First-principles data

Crystal & Symmetry & Theory & Rigidity modulus [GPa] & Young's modulus of elasticity [GPa] & lab value \\
\hline
Ge5 N18 Ti10 & Cm, #8 & DFT (r2SCAN) & 85 & 204 & - \\
Ga1 Os1 Sc2 & Fm$\bar{3}$m, #225 & DFT (r2SCAN) & 55 & 146 & - \\
Ga11 Hf19 Os25 & Fmm2, #42 & DFT (r2SCAN) & 131 & 330 & - \\
Ba3 Fe4 Hg1 O32 S8 & P$\bar{3}$, #147 & r2SCAN+U & 28 & 69 & - \\
Li2GeI4 & R-3m & r2SCAN+rVV10 & 7 & 18 & - \\
Cd1 Se5 Sr1 Zn3 & P2$_{1}$3, #198 & r2SCAN+rVV10 & 23 & 59 & - \\
PbTiO4 & C2/c & r2SCAN+rVV10 & 55 & 148 & - \\
Ga9 Rh3 Sc2 & C2/c, #15 & DFT (r2SCAN) & 69 & 177 & - \\
Hf3 N1 Sc1 & Pmn2$_{1}$, #31 & DFT (r2SCAN) & 68 & 173 & - \\
NiAl$_{3}$ (nickel trialuminide) & Pnma, #62 & DFT (r2SCAN) & 74 & 185 & Young's modulus 138 GPa (single crystal, whisker, along its axis, median) \\
Ge1 N1 Na1 & P6$_{3}$mc, #186 & r2SCAN+rVV10 & 41 & 104 & - \\
Cd1 In4 Li4 S6 Se4 Zn1 & Pmc2$_{1}$, #26 & r2SCAN+rVV10 & 17 & 45 & - \\
MoSi$_{2}$ (molybdenum disilicide) & Pnma, #62 & DFT (r2SCAN) & 159 & 379 & MoSi2 (I4/mmm): Young's modulus 407 GPa (ceramic, sintered); MoSi2 (tetragonal, I4/mmm): shear modulus 164.8 GPa (sample density 5.991 g/cm3, about 96% dense) \\
C6 Cd1 Te4 Tl1 Zr12 & Amm2, #38 & DFT (r2SCAN) & 77 & 192 & - \\
K1 O3 Re1 & Cmmm, #65 & DFT (r2SCAN) & 68 & 174 & - \\
B1 Co1 Ta1 & Pnma, #62 & DFT (r2SCAN) & 175 & 438 & - \\